Computed values

hexagonal tantalum niobium nitride (TaNbN2) [P-6m2]; DFT-r2SCAN; rms group velocity of electrons at the Fermi energy 3.63 10⁵ m/s; plasma frequency along the a axis 1.17 eV; unscreened plasma frequency along b 1.17 eV; unscreened plasma frequency along c 0.89 eV
Cu3SiAsSe3 [Pmn21]; DFT-r2SCAN; rms group velocity of electrons at the Fermi energy 3.39 10⁵ m/s; plasma frequency along the a axis 3.02 eV; unscreened plasma frequency along b 3.10 eV; unscreened plasma frequency along c 1.68 eV
cubic SiP2; DFT-r2SCAN; rms group velocity of electrons at the Fermi energy 6.24 10⁵ m/s; plasma frequency along the a axis 2.81 eV; unscreened plasma frequency along b 2.81 eV; unscreened plasma frequency along c 2.81 eV
orthorhombic niobium nickel hydride (NbNiH3) [Cmcm]; DFT-r2SCAN; rms group velocity of electrons at the Fermi energy 3.29 10⁵ m/s; plasma frequency along the a axis 3.04 eV; unscreened plasma frequency along b 2.99 eV; unscreened plasma frequency along c 3.55 eV
B2 GaNi; DFT-r2SCAN; rms group velocity of electrons at the Fermi energy 7.90 10⁵ m/s; plasma frequency along the a axis 7.42 eV; unscreened plasma frequency along b 7.42 eV; unscreened plasma frequency along c 7.42 eV
Pt2Si [I4/mmm]; DFT-r2SCAN; rms group velocity of electrons at the Fermi energy 11.65 10⁵ m/s
orthorhombic copper gallium telluride (Cu3GaTe4) [Pmn2_1]; DFT-r2SCAN; rms group velocity of electrons at the Fermi energy 4.11 10⁵ m/s; plasma frequency along the a axis 3.14 eV; unscreened plasma frequency along b 2.78 eV; unscreened plasma frequency along c 3.24 eV
cubic magnesium titanium nitride (MgTi3N4) [Pm-3m]; DFT-r2SCAN; rms group velocity of electrons at the Fermi energy 6.86 10⁵ m/s; plasma frequency along the a axis 5.58 eV; unscreened plasma frequency along b 5.58 eV; unscreened plasma frequency along c 5.58 eV
hexagonal palladium phosphide (PdP) [P6_3/mmc]; DFT-r2SCAN; rms group velocity of electrons at the Fermi energy 7.61 10⁵ m/s; plasma frequency along the a axis 5.63 eV; unscreened plasma frequency along b 5.63 eV; unscreened plasma frequency along c 7.60 eV
hexagonal intermetallic SrAuHg4 [P-6]; DFT-r2SCAN; rms group velocity of electrons at the Fermi energy 4.99 10⁵ m/s; plasma frequency along the a axis 3.34 eV; unscreened plasma frequency along b 3.34 eV; unscreened plasma frequency along c 4.03 eV
monoclinic Cu2Si2As3P [P2_1/m]; DFT-r2SCAN; rms group velocity of electrons at the Fermi energy 2.95 10⁵ m/s; plasma frequency along the a axis 0.87 eV; unscreened plasma frequency along b 1.58 eV; unscreened plasma frequency along c 0.78 eV
orthorhombic tantalum aluminum silicide (TaAlSi) [Fdd2]; DFT-r2SCAN; rms group velocity of electrons at the Fermi energy 6.26 10⁵ m/s; plasma frequency along the a axis 4.36 eV; unscreened plasma frequency along b 4.37 eV; unscreened plasma frequency along c 4.50 eV
cubic scandium hafnium nitride (ScHf3N4) [Pm-3m]; DFT-r2SCAN; rms group velocity of electrons at the Fermi energy 10.65 10⁵ m/s; plasma frequency along the a axis 8.02 eV; unscreened plasma frequency along b 8.02 eV; unscreened plasma frequency along c 8.02 eV
tetragonal hafnium tantalum carbide (HfTaC2) [I4_1/amd]; DFT-r2SCAN; rms group velocity of electrons at the Fermi energy 7.76 10⁵ m/s; plasma frequency along the a axis 6.52 eV; unscreened plasma frequency along b 6.52 eV; unscreened plasma frequency along c 5.04 eV
monoclinic Ta4O7F5 [C2/m]; DFT-r2SCAN; rms group velocity of electrons at the Fermi energy 4.09 10⁵ m/s
orthorhombic intermetallic Hf3Mn [Cmcm]; DFT-r2SCAN; rms group velocity of electrons at the Fermi energy 2.35 10⁵ m/s; plasma frequency along the a axis 2.99 eV; unscreened plasma frequency along b 1.56 eV; unscreened plasma frequency along c 1.79 eV
tetragonal intermetallic MgAl4 [I4/mmm]; DFT-r2SCAN; rms group velocity of electrons at the Fermi energy 13.06 10⁵ m/s; plasma frequency along the a axis 9.96 eV; unscreened plasma frequency along b 9.96 eV; unscreened plasma frequency along c 8.71 eV
orthorhombic intermetallic SrAuIn4 [Cmcm]; DFT-r2SCAN; rms group velocity of electrons at the Fermi energy 8.51 10⁵ m/s; plasma frequency along the a axis 5.07 eV; unscreened plasma frequency along b 4.33 eV; unscreened plasma frequency along c 4.47 eV
monoclinic lanthanum zinc antimonide (LaZnSb2) [P2_1/c]; DFT-r2SCAN; rms group velocity of electrons at the Fermi energy 5.79 10⁵ m/s; plasma frequency along the a axis 1.09 eV; unscreened plasma frequency along b 1.32 eV; unscreened plasma frequency along c 4.93 eV; Drude plasma frequency anisotropy ratio at the r2SCAN level (largest over second largest of the three axes) 3.7
tetragonal copper sulfide (CuS2) [P-42_1m]; DFT-r2SCAN; rms group velocity of electrons at the Fermi energy 3.12 10⁵ m/s; plasma frequency along the a axis 3.01 eV; unscreened plasma frequency along b 3.01 eV; unscreened plasma frequency along c 2.95 eV; r2SCAN mean in-plane plasma frequency ωp,∥ 3.01 eV
monoclinic strontium lead niobium oxide (Sr2PbNbO6) [P2_1/c]; DFT-r2SCAN; rms group velocity of electrons at the Fermi energy 4.07 10⁵ m/s; plasma frequency along the a axis 2.50 eV; unscreened plasma frequency along b 2.48 eV; unscreened plasma frequency along c 2.43 eV
cubic HgBiBaKO6 [F-43m]; DFT-r2SCAN; rms group velocity of electrons at the Fermi energy 4.26 10⁵ m/s; plasma frequency along the a axis 3.05 eV; unscreened plasma frequency along b 3.05 eV; unscreened plasma frequency along c 3.05 eV
orthorhombic intermetallic ScZr5Ni3 [Fmmm]; DFT-r2SCAN; rms group velocity of electrons at the Fermi energy 1.91 10⁵ m/s; plasma frequency along the a axis 2.14 eV; unscreened plasma frequency along b 2.46 eV; unscreened plasma frequency along c 2.18 eV
orthorhombic sodium palladium hydride (NaPd3H) [Amm2]; DFT-r2SCAN; rms group velocity of electrons at the Fermi energy 5.44 10⁵ m/s; plasma frequency along the a axis 6.26 eV; unscreened plasma frequency along b 3.36 eV; unscreened plasma frequency along c 3.43 eV